α-LiGaO2 (R-3m) was studied in G₀W₀@r2SCAN, where its smallest direct quasiparticle gap from G0W0 on top of r2SCAN equals 7.09 eV and its direct QP gap minus fundamental QP gap (G_0W_0 from r2SCAN) equals 0.22 eV. As measured, LiGaO2 (orthorhombic, Pna21) has a band gap of 5.6 eV. Within G₀W₀@r2SCAN, cadmium thiogallate (CdGa$_2$S$_4$) is found to have a smallest direct quasiparticle gap from G0W0 on top of r2SCAN of 3.78 eV and a direct QP gap minus fundamental QP gap (G_0W_0 from r2SCAN) of 0.00 eV. As measured, it has a smallest direct gap of 3.44 eV (direct, optical absorption). Within G₀W₀@r2SCAN, DyY$_3$S$_6$ (P2$_1$/m, No. 11) (start: r²SCAN) (remark: 4f levels left out) is found to have a smallest direct quasiparticle gap from G0W0 on top of r2SCAN of 1.77 eV and a direct QP gap minus fundamental QP gap (G_0W_0 from r2SCAN) of 0.00 eV. MgB$_2$C$_2$ (Cmce, No. 64) was studied in G₀W₀@r2SCAN, where its smallest direct quasiparticle gap from G0W0 on top of r2SCAN equals 2.07 eV and its direct QP gap minus fundamental QP gap (G_0W_0 from r2SCAN) equals 0.05 eV.